compound	symmetry	system	theory	remark	result
indium gallium oxide (amorphous, 2 In per 1 Ga)	-	O atom (neighbours In at 2.10 Å (which has 5 O), In at 2.11 Å (6 O), In at 2.15 Å (6 O); 3.66 Å from the defect) at interstitial H (charge -1; as H on metal; nearest metals Ga at 1.7 Å, In at 1.9 Å, In at 2.9 Å, In at 3.2 Å and Ga at 3.6 Å)	r²SCAN ΔSCF	not checked against measurements; a learned potential made the glass; usually not the lowest form at this charge; without the cell's charged background, about 0.2 eV higher per unit of positive charge	core-level O 1s binding-energy shift (relative to its element's mean in the defect-free film) -0.30 eV
a-InGaZnO₄ with 6.9 surface OH sites per nm²	-	band of the C-C stretch of CH3 bonded to C (one mode per cell) at the reacting site after the step O-H* + ZnEt2 → O-ZnEt* + C2H6, cell area 1.2 nm²	r²SCAN+rVV10	one small patch, and a learned potential made the glass; noisy force constants; the product may have lower forms	Cartesian force constant between the bond's two atoms (along the bond) 17.9 eV/Å²; share of the named motion in the band 71 %
silicon (001) (clean, 2x1 reconstruction)	-	gain peak (mostly the Si-H stretch of SiH3 bonded to Si; the 3rd highest in wavenumber of 3 such) in the infrared difference spectrum (after less before, reacting groups only, field normal to the surface, 20 cm-1 line width) of the step Si2H6(g) → Si2H5* + H* (at neighbouring atoms of two dimers in one row (bare Si and bare Ge)), cell area 2.4 nm²	r²SCAN+rVV10	not checked against measurements; the product may have lower forms	infrared intensity gained (per cell, as that of one line of the same height) 8.1 km/mol
cubic Y2O3	Ia-3	Co on Y's site, on the Y site with 6 O neighbours at a mean 2.28 Å, net spin 3 μB at charge +1 and 4 μB at charge 0, in a metastable form at charge +1	HISS + one-dimensional multiphonon theory with HSE06 coupling	the same atoms are lower as another defect; the host also self-traps holes; near or past the s-wave limit, so it only shows fast capture; such values missed their lab check badly, and real capture can be far faster	direct multiphonon capture cross-section at 300 K (hole capture at charge 0) 2e-14 cm²
Mo₂C	Pbcn	F trapped at a vacancy of Mo	r²SCAN+rVV10 on rescaled r²SCAN geometries	not checked against measurements	log10 of the vacancies per host atom needed to trap half of the F (100 °C) -32.1; log10 of the vacancies per host atom needed to trap half of the F (400 °C) -17.7; log10 of the vacancies per host atom needed to trap half of the F (800 °C) -11.1
Ge(111) terminated with one F per outermost Ge atom	-	etch step (*Ge)3GeF + H2O(g) + H2O(g) → (*Ge)3Ge(OH) + HF(g) + H2O(g) (H2O replacing F, with a second H2O as the proton's relay), 1.25 nm² surface cell	RPBE//r²SCAN+rVV10	not checked against measurements	co-adsorption energy of both molecules before reaction (negative if bound) -0.19 eV; reaction energy (from the separated reactants to the separated products) 0.19 eV; reaction energy (from the separated reactants to the adsorbed products, before desorption) -0.16 eV; desorption energy of both gaseous products 0.35 eV
reaction TiCpCl3* → TiCpCl2* + Cl* on Si-terminated C54-TiSi2(111) precovered with 8.8 Cl per nm²	-	surface cell area 1.36 nm²	r²SCAN+rVV10//rev-vdW-DF2	the same calculation in rev-vdW-DF2 missed its lab check on clean surfaces' barriers; the surface itself rearranges; the layer rearranges into a lower form than its reference; the layer has a lower arrangement that the search missed; counts from the reactant's rearranged layer; the top may be too high, as its layer is in a higher form than the reactant's; the search may have missed a lower arrangement of the layer; may include a further rebuilding of the surface; no saddle, and the path may rise further	energy of the proposed path's top above the adsorbed reactant 2.16 eV
FeCo	Pm-3m	under (112)[-1-11] shear, all other stress components relaxed	PBEsol	-	strain energy (at 19.2% shear strain) 60.1 meV/atom; strain energy (at 21% shear strain) 67.4 meV/atom
single Fe adatom on the Au(111) surface	-	-	transition-state theory on RPBE with r²SCAN+rVV10's prefactor	the same calculation in r2SCAN+rVV10 missed its lab check on barriers; only a scale, as the barrier is under 3 kT	rate per path of hopping in the easiest direction (100 °C) 2.1e+11 s⁻¹; rate per path of hopping in the easiest direction (250 °C) 4.4e+11 s⁻¹; rate per path of hopping in the easiest direction (400 °C) 6.8e+11 s⁻¹
elementary step cyclo[C(O)CCH₂CH₂CHCCH₂CH₂]* + O* -> cyclo[C(O)CCHCH₂CHCCH₂CH₂]* + OH* on the Pt(111) surface	-	-	r²SCAN+rVV10//rev-vdW-DF2	the same calculation in rev-vdW-DF2 missed its lab check	activation barrier from the separately adsorbed reactants 1.16 eV
monoclinic ZrO₂	P2₁/c	pair made of a fluorine-on-oxygen substitution and a chlorine-on-oxygen substitution (FO–ClO), charge -1, spin 1/2, on the O site with 3 Zr at a mean 2.09 Å and the O site with 3 Zr at a mean 2.09 Å, about C1 symmetry, nucleus: O with 4 Zr at 2.10 to 2.29 Å, 2.1 Å from the atom with the most spin	HSE06	this charge is never the stable one	principal ¹⁷O hyperfine value (smallest in size) 6.11 MHz; principal ¹⁷O hyperfine value (middle in size) 8.41 MHz; principal ¹⁷O hyperfine value (largest in size) -12.9 MHz; core-polarization part of the isotropic ¹⁷O hyperfine coupling 3.40 MHz
Ge (Fd-3m) with V on 1.56% of the Ge sites (6.8×10²⁰ cm⁻³)	-	periodic array of neutral dopants, at the undoped r2SCAN lattice, no spin-orbit coupling, conduction band edge taken at L	r2SCAN	not checked against measurements	Fermi level below the valence band edge (undoped host with as many holes in rigid bands) 0.328 eV; density of states at the Fermi level (undoped host with as many holes in rigid bands) 3.4e+21 per eV per cm³
reaction Ru(CH2CHCHCH2)(PhEt)* → Ru(cyclo[C(CHCH3)CHCHCHCHCH])(CH2CHCHCH2)* + H* on Ru(10-11)	-	PhEt: ethylbenzene	harmonic transition-state theory on rev-vdW-DF2	this method missed its lab check on barriers; an adsorbate's ring lies on the surface, and has nearly left its metal	log10 of the forward rate constant in s⁻¹ (200 °C) 7.8; log10 of the forward rate constant in s⁻¹ (300 °C) 8.6; log10 of the forward rate constant in s⁻¹ (400 °C) 9.2
Al₂Au	Fm-3m	dissolved Co, Δμ_i ≤ 0 and vacancy E_f ≥ 0 as the only bounds on the rich limits, no limits from other compounds	r2SCAN	this method missed its lab check	equilibrium activation energy of diffusion by Al vacancies, from its most stable site (Au-rich) 2.22 eV; equilibrium activation energy of diffusion by Al vacancies, from its most stable site (Al-rich) 5.13 eV
reaction Rh(acac)(cod)* → Rh(cyclo[CH2CH2CHCHCH2CHCHCH])(acac)* + H* on Rh(211) precovered with 11.2 H per nm²	-	1.78 nm² cell, acac: acetylacetonate, cod: 1,5-cyclooctadiene	optB88-vdW//rev-vdW-DF2	the same calculation in rev-vdW-DF2 missed its lab check on clean surfaces' barriers; the clean surface was searched harder than the layer; it binds differently on the clean surface	energy of the transition state less that on the clean surface, both relative to the gas 1.86 eV
hydroxylated α-Al₂O₃(0001) surface with 15.3 bridging OH groups per nm²	-	band of the bend of OH bonded to two Al and Hf (the lower in wavenumber of 2 such; one mode per cell) at the reacting site after the step O-H* + O-Hf(OH)3* → (O)2Hf(OH)2* + H2O (earlier: HfCl4 binds at O-H and loses Cl as HCl, then H2O replaces the grafted group's Cl with OH, releasing HCl (three times)), cell area 1.4 nm²	PBEsol	not checked against measurements; the product may have lower forms	infrared intensity (per cell, field normal to the surface) 60 km/mol
clean Cu(111) surface	-	As atom (bonded to 2 H and C, and to Cu of the surface) of intact adsorbed AsH2(tBu), adsorbate coverage of 1.14 per nm²	r²SCAN on r²SCAN+rVV10 geometries	-	Bader charge of As (ground state) 0.73 e; Bader charge of As (with the core hole, counting its charge) 0.43 e; adsorbate's gain of Bader electrons with the core hole (which overstates the charge transfer) 0.69
ordered GeSe₀.₂₅S₀.₇₅	P-1	gold-on-germanium substitution (AuGe), chemically ordered alloy, 2i lattice site, coordination shell of 2 S and 1 Se with mean radius 2.48 Å	HSE06	-	distance from the Au atom to its nearest neighbour, S (charge +1) 2.36 Å; displacement of the Au atom from the lattice site (charge +1) 0.88 Å; distance from the Au atom to its nearest neighbour, S (charge 0) 2.32 Å; displacement of the Au atom from the lattice site (charge 0) 0.92 Å; distance from the Au atom to its nearest neighbour, S (charge -1) 2.30 Å; displacement of the Au atom from the lattice site (charge -1) 1.06 Å
bromellite (BeO)	-	pair made of the hydrogen interstitial and a lithium-on-beryllium substitution (Hᵢ–Li_Be), charge-state-specific ground-state geometry	HSEsol	not checked against measurements	lowest principal value of the elastic dipole (positive if it expands the crystal) (charge 0) 6.3 eV; middle principal value of the elastic dipole (positive if it expands the crystal) (charge 0) 10.9 eV; highest principal value of the elastic dipole (positive if it expands the crystal) (charge 0) 11.3 eV
surface reaction AlH(CH₃)₂* → Al(CH₃)₂* + H* over θ-CuAl₂(101) (Al/Cu termination)	-	-	RPBE//rev-vdW-DF2	this method puts whole depositions too far uphill	reaction energy (each species adsorbed separately) -0.16 eV
amorphous indium gallium zinc oxide with an atomic ratio of In:Ga:Zn = 1:2:1	-	In atom (bonded to 7 O at 2.17 to 2.59 Å), quenched structure 7, no defects	LAK on r²SCAN geometries	such values missed their lab check, which had only other elements; a learned potential made the glass	quadrupole coupling C_Q of ¹¹⁵In 149 MHz
α-quartz SiO₂(0001) with a surface F density of 9.7 nm⁻²	-	etch step (*O)SiF3 + HF(g) + NH3(g) → *OH + NH3(g) + SiF4(g) (HF breaking the last Si-O back bond, with NH3 as the proton's relay; once the site has reacted with 1 HF), 1.44 nm² surface cell	RPBE//r²SCAN+rVV10	not checked against measurements	co-adsorption energy of both molecules before reaction (negative if bound) -0.41 eV; reaction energy (from the separated reactants to the separated products) -0.73 eV; reaction energy (from the separated reactants to the adsorbed products, before desorption) -0.75 eV; desorption energy of both gaseous products 0.02 eV
rutile SnO2	P42/mnm	Y on Sn's site, charge 0, spin 1/2, about Cs symmetry, nucleus: Sn with 6 O at 1.99 to 2.14 Å, 2.14 Å from the atom with the most spin	DD-PBE0 on HSE06 geometries	the isotropic part lacks core polarization	isotropic ¹¹⁹Sn hyperfine coupling a 119 MHz; axial ¹¹⁹Sn hyperfine coupling b (A∥ = a + 2b) 4.47 MHz
clean Ir(111) surface	-	C atom (bonded to 3 H and C; one of 8 alike) of intact adsorbed Ti(OiPr)4, adsorbate coverage of 0.63 per nm²	PBEsol ΔSCF on r²SCAN+rVV10 geometries	not checked against measurements	core-level C 1s binding-energy shift (relative to C bonded to 3 H and C in gaseous Ti(OiPr)4, after adding the adsorbate-free surface's work function) 0.13 eV
w-AlN	-	pair made of the nitrogen self-interstitial and a silicon-on-aluminum substitution (Nᵢ–Si_Al), charge -1, spin 1/2, about C1 symmetry, nucleus: Al with 4 N at 1.89 to 1.91 Å, 2.69 Å from the atom with the most spin	DD-PBE0 on HSE06 geometries	this charge is never the stable one	quadrupole coupling eQVzz/h of ²⁷Al -1.46 MHz; net spin on the atom (in its Voronoi cell) 0.094 electrons
Mo₂N	I4₁/amd	interstitial lithium diffusion	r2SCAN	-	Bader charge of Li (at the transition state) 0.74 e; magnetic moment of Li (at the transition state) 0 μB; relaxation volume (at the transition state) 10.2 Å³; shortest Li-Mo distance (at the transition state) 2.24 Å; shortest Li-N distance (at the transition state) 2.74 Å
amorphous InGa₃Zn₂O₈ with an amorphous Al₂O₃ overlayer	-	Al atom (bonded to 3 O at 1.74 to 1.77 Å and 1 N at 1.81 Å; bonded to the added N; 0.3 Å into the amorphous InGa3Zn2O8 from the interface) at an O vacancy with added NH (charge 0; 0.6 Å into the amorphous Al2O3 from the interface) in a stack	HSE06 ΔSCF	atoms' shifts narrowly missed their lab check; one small model of the interface; includes a wider rearrangement of the stack; the frozen core made Al's shifts 12% off in test molecules; includes this model's interface dipole	core-level Al 2p binding-energy shift (relative to the mean line inside the amorphous Al2O3 without the defect) -0.74 eV
indium zinc oxide (amorphous, 1 In per 5 Zn)	-	O atom (bonded to 4 Zn; 2.64 Å from the defect) at an O vacancy with one H 3.5 Å away (charge -1; as H on metal; the missing O was bonded to 1 In and 3 Zn; the metals nearest to the vacant site are In at 1.6 Å, Zn at 1.9 Å, Zn at 2.6 Å, Zn at 2.6 Å and Zn at 3.0 Å)	r2SCAN	not checked against measurements; a learned potential made the glass; metals trap two of the electrons, and in HSE06 such forms are almost never as stable as charge +1; includes a lasting rearrangement of the glass; without the cell's charged background, about 0.2 eV higher per unit of positive charge; with the core hole its sign may differ	initial-state O 1s binding-energy shift (relative to its element's mean in the defect-free film) 0.03 eV; initial-state O 1s binding-energy shift (relative to the same atom without the defect) -0.17 eV
amorphous In-Ga-Zn oxide (In:Ga:Zn = 3:1:2)	-	O atom (neighbours Ga at 1.82 Å (which has 4 O), Zn at 2.00 Å (3 O), In at 2.11 Å (5 O), Zn at 2.24 Å (6 O); 2.41 Å from the defect) at an O vacancy holding one H (charge -1; as H on metal; the missing O was bonded to 1 In and 2 Zn; nearest metals Zn at 1.8 Å, In at 1.9 Å, Zn at 1.9 Å, In at 3.1 Å and Ga at 3.5 Å)	r²SCAN ΔSCF	not checked against measurements; a learned potential made the glass; it may ionize in a larger cell; metals trap two of the electrons, and in HSE06 such forms are almost never as stable as charge +1; without the cell's charged background, about 0.2 eV higher per unit of positive charge	core-level O 1s binding-energy shift (relative to its element's mean in the defect-free film) -0.16 eV
gallium zinc oxide (amorphous, 2 Ga per 1 Zn)	-	O atom (of those within 4 Å) whose 1s level changes most at an O vacancy holding one H (charge +1)	r2SCAN	such values missed their lab check; a learned potential made the glass; some sites include a lasting rearrangement of the glass	size of the quadrupole coupling C_Q of ¹⁷O (mean over the 8 sites where it's bonded to 3 Ga) 5.69 MHz; size of the quadrupole coupling C_Q of ¹⁷O (mean over the 4 sites where it's bonded to 1 Ga and 2 Zn) 5.04 MHz
amorphous indium gallium zinc oxide with an atomic ratio of In:Ga:Zn = 2:3:1	-	O atom (bonded to 1 In and 2 Ga; 3.08 Å from the defect) at an O vacancy holding two H (charge 0; as two H on metals; the missing O was bonded to 1 In and 2 Ga; nearest metals In at 1.9 Å, Ga at 2.0 Å, Ga at 2.5 Å, Ga at 3.2 Å and Ga at 3.6 Å)	LAK on r²SCAN geometries	such values missed their lab check; a learned potential made the glass; includes a lasting rearrangement of the glass	quadrupole coupling C_Q of ¹⁷O 4.06 MHz
reaction of Al(CH₃)₃ with PH₃ to form Al(CH₃)₂(PH₂) and CH₄ in the gas phase	-	-	transition-state theory with Eckart tunneling on PW6B95-D3(BJ)//ωB97X-D3(BJ)	the same calculation in ωB97M-V missed its lab check on rates	log10 of the rate constant in cm³ molecule⁻¹ s⁻¹ (100 °C, high-pressure limit) -24.5; log10 of the rate constant in cm³ molecule⁻¹ s⁻¹ (200 °C, high-pressure limit) -22.2; log10 of the rate constant in cm³ molecule⁻¹ s⁻¹ (300 °C, high-pressure limit) -20.6; log10 of the rate constant in cm³ molecule⁻¹ s⁻¹ (400 °C, high-pressure limit) -19.4